Computed values

* AsF3 + F⁻ channel of DEA to gaseous AsF4: r2SCAN-D4//ωB97X-D3(BJ) (remark: not checked against measurements) 0 K thermochemical limit for the reaction -1.57 eV
* electron-induced loss of a singly charged fluorine cation from gas-phase GeFCl3 leaving neutral GeCl3 and 2 free electrons: ωB97M-V//ωB97X-D3(BJ) (remark: not checked against measurements) 0 K thermochemical limit for the reaction 22.49 eV